First-principles data

* Ge7Si5 (Pm, #6), neutral point defect V(Si) (site 2 of 5), supercell of 24 atoms, under silicon-rich conditions: DFT-HSE06 (remark: doubtful: it includes the strain energy of another functional's geometry) formation enthalpy 3.27 eV
* rock-salt niobium carbide (Fm-3m, #225), point defect Br(C), 1 of 16 replaced: PET-MAD-S 1.6 (machine-learned potential) ΔE_sub 3.14 eV
* ZrHf2O (Pnna, #52): DFT-r2SCAN lattice parameter along the a axis 5.558 Å, unit-cell edge length b 5.138 Å, length of lattice vector c 9.788 Å, D_calc 11.03 g cm⁻³, average nearest-neighbour interatomic distance 2.272 Å, minimum interatomic distance 2.259 Å
* Ti4C2SnPb (P2/m, #10): PET-MAD-S 1.6 (machine-learned potential) polycrystalline transverse sound velocity 3.193 km s⁻¹, elastic Debye temperature θD 422.9 K
* Cs2Se3 (Cmc2_1, #36): DFT-PBEsol formation energy from the elements -0.84 eV atom⁻¹
* HInO2 (P2_13, #198), point defect Cd(In), 1 of 8 replaced: PET-OMat-S (machine-learned potential) ΔE_sub 2.11 eV
* Al5CuNi4(1 0 1) (P4/mmm, #123), 8.5-Å-thick slab: DFT-PBEsol workfunction 4.49 eV
* MnHfO4(0 1 0) (P2/c, #13), 5.1-Å-thick slab: DFT-PBEsol (remark: not the ground state) surface energy σ 0.91 J m-2
* ordered ZnW0.5Mo0.5N2 (P-6m2, #187): PET-OMat-S (machine-learned potential) (remark: without LO-TO splitting) maximum zone-center phonon frequency (no LO-TO splitting) 716 cm^-1
* TiNbVIr (F-43m): r2SCAN+SOC DOS near EF (about ±0.2 eV) 0.646 states/eV per atom, mean carrier speed at the Fermi energy 4.073 10⁵ m/s
* TlCuHfSe3 (Cmcm), neutral Hf interstitial, 36-atom cell, from the pure elements: r2SCAN+SOC (remark: doubtful: it includes the strain energy of another functional's geometry) formation enthalpy 1.58 eV
* Co2Rh (Fd-3m, #227), point defect Ir(Rh), 1 of 8 replaced: DFT-PBEsol DOS near EF (about ±0.4 eV) 1.200 states/eV per atom, total spin moment per cell 36.7 Bohr magnetons, highest spin magnetic moment among all atomic sites 1.914 Bohr magnetons